## elpasolite Rb2NaGaF6
r²SCAN results
hole self-trapping energy: 1.54 eV
depth of the self-trapped hole's level: 4.20 eV

## rhombohedral (CO2)3(BCl3) (R3, no. 146)
r2SCAN+rVV10 results
hole self-trapping energy: 0.37 eV
depth of the self-trapped hole's level: 1.23 eV